First-principles data

Ni15PdAl4 (P4/mmm)
functional: r²SCAN
formation energy from the elements: -0.32 eV/atom

Ag₂O₃ (Fdd2)
functional: HSE06
formation energy from the elements: 0.28 eV/atom
measured: formation enthalpy 33.9 kJ/mol (298 K)

AgTb₃₂Po₃₁ (Pm3̄m)
functional: r2SCAN+rVV10
formation energy from the elements: -1.15 eV/atom

In₃Ru (P4₂/mnm)
functional: r2SCAN+rVV10
formation energy from the elements: -0.23 eV/atom

TmNiSn (Pnma)
functional: r2SCAN+rVV10
formation energy from the elements: -0.74 eV/atom

brannerite-type V₂CoO₆
functional: r2SCAN+U+rVV10
formation energy from the elements: -2.11 eV/atom

PtFe₇N₂ (P4/mmm)
functional: r²SCAN
formation energy from the elements: -0.14 eV/atom

NdMn6Ge6 (Amm2)
functional: r²SCAN
formation energy from the elements: -0.26 eV/atom

BaAg2Bi2 (P4/nmm)
functional: r²SCAN
formation energy from the elements: -0.47 eV/atom

SnC6P2H18Cl4 (P21/c)
functional: r²SCAN
formation energy from the elements: -0.41 eV/atom

PdMg₇Bi₁₆O₄₈ (Fmmm)
functional: r2SCANh
formation energy from the elements: -1.27 eV/atom

CrCu63 (Fm-3m), no spin
functional: r²SCAN
formation energy from the elements: 0.04 eV/atom

orthorhombic LaYO3 (Pnma)
functional: HSE06
formation energy from the elements: -3.59 eV/atom

pyroxene NaGe₂VO₆
functional: r2SCAN+U
formation energy from the elements: -2.14 eV/atom

In2S3 (I41md)
functional: r2SCAN+rVV10
formation energy from the elements: -0.66 eV/atom
measured: In2S3 (SOL-A): formation enthalpy -85 kcal/mol, or -0.737 eV/atom (298 K)

VTa₁₅Zn₃₂O₇₂ (P3)
functional: r²SCAN
formation energy from the elements: -2.28 eV/atom

CsGaO2 (Fd-3m)
functional: r²SCAN
formation energy from the elements: -1.96 eV/atom

Bi₂Ge₂S₅ (P3̄m1)
functional: r²SCAN
formation energy from the elements: -0.27 eV/atom

Mg3Sc4O9 (R3)
functional: r²SCAN
formation energy from the elements: -3.35 eV/atom

brownmillerite-type Al₂Ca₂O₅
functional: r²SCAN
formation energy from the elements: -3.31 eV/atom
measured: Al2Ca2O5 (phase not stated): formation enthalpy -707 kcal/mol (298 K)

Bi2CdTiO6 (R3)
functional: r²SCAN
formation energy from the elements: -1.89 eV/atom

Pb₃Ca₅ (P6₃/mcm)
functional: r²SCAN
formation energy from the elements: -0.68 eV/atom

ScGeTe₃ (P2₁/m)
functional: r2SCAN+rVV10
formation energy from the elements: -0.67 eV/atom

ZnCu₂SiSeS₃ (Cm)
functional: r²SCAN
formation energy from the elements: -0.62 eV/atom